Crystal, System, Method, Remark, Result
"initially bare Si(100), with buckled dimers (p(2×2)), after adding 10.2 Cl per nm²", "one impact of a neutral 15 eV Ar atom, incident along the normal, aimed at a point 0.1 Å from the highest Si atom, on a line that passes 1.85 Å from Cl 1.0 Å above the top and 0.10 Å from Si at the top, slab at 0 K, depths below the host's highest atom, negative above it", r2SCAN molecular dynamics, "one trajectory, not a mean", potential energy change at 70.7 fs 8.23 eV; potential energy change at 94.7 fs 8.44 eV; potential energy change at 118.7 fs 7.52 eV; potential energy change at 160.7 fs 8.55 eV; potential energy change at 496.7 fs 6.59 eV
clean In0.5Ga0.5As(110) surface, "recoil ejection of In from the surface, one trajectory with 6.059 eV imparted along the outward normal to In lying 0.71 Å below the uppermost atom and held to the surface by 3 In-As bonds, 1.46 nm² surface cell at 0 K", r2SCAN molecular dynamics, -, potential energy change at 16.68 fs 0.53 eV; potential energy change at 35.16 fs 1.45 eV; potential energy change at 52.34 fs 2.12 eV; potential energy change at 74.9 fs 2.48 eV; potential energy change at 98.77 fs 2.87 eV; potential energy change at 119.97 fs 3.28 eV